[r2SCAN+rVV10 shifted to the HSE06 gap] K3Er3ZrSe8 (space group R-3m, #166) (remark: 4f levels left out): computed onset above band gap = 0.16 eV, onset of direct absorption at 10 per μm = 3.01 eV, direct absorption at 589 nm = 0.00 per μm, efficiency of an ideal solar cell 0.5 μm thick by direct absorption = 15.1 %
[r2SCAN shifted to the HSE06 gap] Mg2ZnN2 (space group I4/mmm, #139): computed onset above band gap = 0.47 eV, onset of direct absorption at 10 per μm = 3.00 eV, direct absorption at 589 nm = 2.1 per μm, efficiency of an ideal solar cell 0.5 μm thick by direct absorption = 18.9 %
[r2SCAN shifted to the HSE06 gap] ZrTi2Pt4Sb4 (space group I-42m, #121): computed onset above band gap = 0.45 eV, onset of direct absorption at 10 per μm = 2.24 eV, direct absorption at 589 nm = 2.8 per μm, efficiency of an ideal solar cell 0.5 μm thick by direct absorption = 16.7 %
[r2SCAN shifted to the HSE06 gap] Ca4NpN5 (space group I4/m, #87): computed onset above band gap = 0.08 eV, onset of direct absorption at 10 per μm = 3.19 eV, direct absorption at 589 nm = 0.00 per μm, efficiency of an ideal solar cell 0.5 μm thick by direct absorption = 9.2 %
[r2SCAN shifted to the HSE06 gap] Li2PbSiSe3S (space group Cm, #8): computed onset above band gap = 0.09 eV, onset of direct absorption at 10 per μm = 2.82 eV, direct absorption at 589 nm = 0.00 per μm, efficiency of an ideal solar cell 0.5 μm thick by direct absorption = 9.3 %
[r2SCAN+rVV10 shifted to the HSE06 gap] CsPdUS3 (space group Cmcm): computed onset above band gap = 0.19 eV, onset of direct absorption at 10 per μm = 1.32 eV, direct absorption at 589 nm = 23 per μm, efficiency of an ideal solar cell 0.5 μm thick by direct absorption = 26.3 %
[r2SCAN+U shifted to the HSE06 gap] Li2FeV(P2O7)2 (space group P1, #1): computed onset above band gap = 0.13 eV, onset of direct absorption at 10 per μm = 4.55 eV, direct absorption at 589 nm = 0.00 per μm, efficiency of an ideal solar cell 0.5 μm thick by direct absorption = 6.1 %
[r2SCAN+rVV10 shifted to the HSE06 gap] CaEuH2I2 (space group P4mm, #99): computed onset above band gap = 0.22 eV, onset of direct absorption at 10 per μm = 3.02 eV, direct absorption at 589 nm = 0.00 per μm, efficiency of an ideal solar cell 0.5 μm thick by direct absorption = 6.4 %
[r2SCAN shifted to the HSE06 gap] Tl3Sc2CrS6 (space group C2/m, #12): computed onset above band gap = 0.87 eV, onset of direct absorption at 10 per μm = 2.69 eV, direct absorption at 589 nm = 3.3 per μm, efficiency of an ideal solar cell 0.5 μm thick by direct absorption = 15.8 %
[r2SCAN shifted to the HSE06 gap with spin–orbit coupling] Ba3BiSb (space group P21/c): computed onset above band gap = 0.32 eV, onset of direct absorption at 10 per μm = 1.42 eV, direct absorption at 589 nm = 30 per μm, efficiency of an ideal solar cell 0.5 μm thick by direct absorption = 19.4 %
[r2SCAN+rVV10 shifted to the HSE06 gap] C13H10N2O3 (space group P-1, #2): computed onset above band gap = 0.18 eV, onset of direct absorption at 10 per μm = 3.19 eV, direct absorption at 589 nm = 0.00 per μm, efficiency of an ideal solar cell 0.5 μm thick by direct absorption = 7.4 %
[r2SCAN shifted to the HSE06 gap] VO(SeO4) (space group C2/c, #15): computed onset above band gap = 0.24 eV, onset of direct absorption at 10 per μm = 4.34 eV, direct absorption at 589 nm = 0.00 per μm, efficiency of an ideal solar cell 0.5 μm thick by direct absorption = 5.2 %